Formula; Symmetry; Case; Functional; Remark; Magnetic moment [Bohr magnetons per atom]
Ni2SrBa3O8; Amm2; -; HSE06; -; 0.01
BaMn2Ge2; I4/mmm; -; PBEsol+SOC; -; 0.85
CoScH3; Cmcm; (100) surface plane, 3.4 Å slab; PBEsol+SOC; -; 0.20
LaTiMnB2; F222; -; r2SCAN; -; 0.52
gadolinium chromite; Pnma; (100) surface plane, 11.0 Å slab; HSE06; not the ground state; 2.00
MoHfO4; Cmmm; (100) surface plane, 13.4 Å slab; HSE06; -; 0.33
MnPbBr4; P2/m; 2D slab, 1 layer thick; r²SCAN+D3(BJ); -; 0.83
H2MnOCl2; Pnma; (100) surface plane, 4.4 Å slab; PBEsol+U; -; 0.83
SnBi2FeO6; P21/c; (010) surface plane, 12.0 Å slab; r2SCAN; -; 0.40
ZnMoF6; R-3; (11-20) surface, 5.2 Å film; r2SCAN; -; 0.25
Co5Si; P4/mmm; (110) surface plane, 7.3 Å slab; HSE06; doubtful: the cells may be in different spin or electronic states, so their differences needn't come from the stated change; 1.43
Al4Ni3CoMn8; P-43m; -; HSE06; doubtful; 0.33